Computed values

With r2SCAN+rVV10, we obtain for EtOH adsorbed on amorphous HfO2 with 6.7 F per nm² (molecular adsorption, coverage 0.84 nm⁻²) (remark: one small patch, and a learned potential made the glass; the surface is metastable, as it has a lower form; a bond of the surface opens) a length of the shortest adsorbate-to-surface O-Hf bond of 2.20 angstrom, a length of the shortest O-H···F H-bond, measured from the adsorbate H atom to the acceptor of 1.65 angstrom, a largest Δd(C-O) on adsorption of 0.028 angstrom, a largest Δd(O-H) on adsorption of 0.023 angstrom and a largest Δd(C-H) on adsorption of -0.010 angstrom.